Task: estimate the r2SCAN+rVV10 result for the band of the O-H stretch of hydrogen-bonded OH bonded to Si (one mode per cell) at the reacting site after the step Zn-O-H* + Hf(NMe2)4 → Zn-O-Hf(NMe2)3* + HNMe2 (earlier: ZnMe2 binds at O-H and loses Me as CH4, then H2O replaces the grafted group's Me with OH, releasing CH4) on (101)-oriented alpha-cristobalite SiO2 with 4.9 Q3 Si-OH surface sites per nm² (computational cell 1.6 nm² in area) (remark: the product may have lower forms).
Answer: average length of the bonds undergoing the stretching vibration 1.011 Å, axial component of the bond's Cartesian interatomic force constant 28.9 eV/Å² and length of the H···O hydrogen bond 1.56 Å